Calculated properties

Calculations on tetragonal pentamolybdenum trisilicide [I4/mcm, no. 140] (structure type W5Si3, tensile axis ∥ [110], other σ_ij = 0) with r2SCAN meta-GGA yield an E (small strain) of 383 GPa.
Calculations on interstitial hydrogen near the interface between amorphous Y2O3 and the underlying amorphous SiO2 (5.6 Å inward from interface 2 in amorphous Y2O3, bonded to 1 O + 1 Y at q = +1 and to 4 Y at q = -2) with TASK (remark: one site in one model; its depth differs with its charge; the same calculation in HSE06 missed its lab check) yield a trap energy E_T − E_V for the +1/-1 transition, with respect to the a-Y2O3 valence band of 2.14 eV.
With r2SCAN meta-GGA, we obtain for a Ga atom (bonded to 4 O; 3.35 Å from the defect) at an O vacancy holding two H (charge 0; as two H on metals; the missing O was bonded to 2 Ga and 1 Zn; nearest metals Ga at 1.8 Å, Zn at 2.0 Å, Zn at 3.0 Å, Zn at 3.1 Å and Ga at 3.2 Å) in amorphous Ga-Zn mixed oxide with a molar Ga-to-Zn ratio of 1:1 (remark: not checked against measurements; a learned potential made the glass; includes a lasting rearrangement of the glass; with the core hole its sign may differ) an initial-state chemical shift of the Ga 1s binding energy from its mean in the defect-free film of -0.09 eV and an initial-state Ga 1s core-level binding energy shift relative to the same atom in the defect-free structure of -0.06 eV.
With PBEsol ΔSCF on HSE06 geometries, we obtain for an O atom (bonded to 3 Zr at 2.00 to 2.14 Å; 2.8 Å from the defect's centre; 4.2 Å into the amorphous ZrO2 from the interface) at an O vacancy (charge 0; 5.6 Å into the amorphous ZrO2 from the interface) in a stack of amorphous ZrO2 on an amorphous Al2O3 substrate (remark: atoms' shifts narrowly missed their lab check; one small model of the interface) a core-level shift (CLS) of O 1s from its mean binding energy inside the pristine (defect-free) amorphous ZrO2 of -0.32 eV, an initial-state term of the O 1s XPS chemical shift, measured from the mean peak position within the amorphous ZrO2 layer of the model without the defect of -0.26 eV and a final-state relaxation component of the oxygen 1s photoemission shift from the average line inside the amorphous ZrO2 before the defect is introduced of -0.06 eV.
Calculations on gaseous Ta(NH2)5 (name: pentaamidotantalum) with G0W0@ωB97X-D3(BJ)//ωB97X-D3(BJ) (remark: not checked against measurements) yield an IE of occupied level 7, numbered from the top with degenerate levels merged of 12.9 eV, an IE of occupied level 8, numbered from the top with degenerate levels merged of 13.6 eV, an IE of occupied level 9, numbered from the top with degenerate levels merged of 14.2 eV, an IE of occupied level 10, numbered from the top with degenerate levels merged of 15.3 eV, an IE of occupied level 11, numbered from the top with degenerate levels merged of 16.0 eV and an IE of occupied level 12, numbered from the top with degenerate levels merged of 16.3 eV.
With ωB97M-V//r²SCAN+rVV10, we obtain for the reaction Cu* + Cl* + iPrOH(g) → Cu vacancy + Cu(OiPr)(g) + HCl(g) at a top Cu atom (originally bonded to 3 Cl) on (110)-oriented CuCl surface (1.60 nm^2 surface supercell) (remark: r2SCAN+rVV10 missed its lab check on which materials etch; the whole slab distorted, so it may not be the real surface) a total reaction energy per atom removed of 4.17 eV.
Calculations on boundary diffusion of Hf in hcp Ru along the (10-11)[1-210] symmetric tilt boundary with DFT (PBEsol) (remark: the same calculation in r2SCAN missed its lab check) yield an E(substitutional Hf) − E(most stable Hf state there) of 0.00 eV and an energy difference between the substitutional Hf–vacancy pair on Ru sites and the most stable state of Hf there of 1.83 eV.
Calculations on gaseous Ir(CH3O)2F4 with ωB97M-V//ωB97X-D3(BJ) yield a ground-state multiplicity of 4.
With HSE06 hybrid DFT, we obtain for the Hf_Ge-V_Ge associate in α-quartz germanium dioxide [P3121, no. 152] (charge -1, spin 1/2, about C1 symmetry, nucleus: O with 1 Ge at 1.70 Å and 1 Hf at 2.02 Å, part of the defect, 3.42 Å from the atom with the most spin) a ¹⁷O HFC principal value A_ii (lowest in magnitude) of 0.20 MHz, an oxygen-17 hyperfine interaction tensor eigenvalue with the middle absolute value of 0.28 MHz, a ¹⁷O principal hyperfine coupling constant (largest in magnitude) of -0.39 MHz and a core-polarisation term of the isotropic ¹⁷O HFCC of 0.00 MHz.
Calculations on atomic nitrogen adsorbed on the (110) surface of cubic tungsten [Im-3m, no. 229] ((5 4 -1) vicinal slab, no reconstruction, steps ∥ [1-11], terraces 11.6 Å across, 1 N/8.2 Å of step, step adsorption with W coordination of 2 (terrace) and 1 (step foot)) with DFT (PBEsol) (remark: not checked against measurements; on a coarse k-mesh; may be a saddle) yield a relative energy ΔE with respect to the preferred site at the step of 0.35 eV.
Calculations on germanium-doped AlP (F-43m) with a dopant concentration of 3.8×10²⁰ atoms/cm³ (1.56% of the phosphorus replaced) (neutral dopant in a 3m configuration, repeated periodically, cell clamped at the dopant-free r2SCAN lattice, SO coupling ignored) with TASK on r²SCAN geometries (remark: not checked against measurements; another form is close in energy, and other methods may prefer it; the valence band edge is ill-defined) yield a shift on doping of the fourth-lowest level into which the valence band edge splits (majority spin) of 0.232 eV and a spectral weight of the fourth-lowest level into which the valence band edge splits (majority spin) of 31 %.
Calculations on the aqueous-phase complex formation step [CoI(H2O)5]⁺ + I⁻ ⇄ [CoI2(H2O)4] + H2O with PBE0-D3(BJ)/SMD//B3LYP-D4 with no outer waters (remark: the same calculation in ωB97M-V/SMD missed its lab check; the method's mean absolute error on like measurements is 10.0 log units) yield a log10 of the stability constant at 25 °C of 1.8.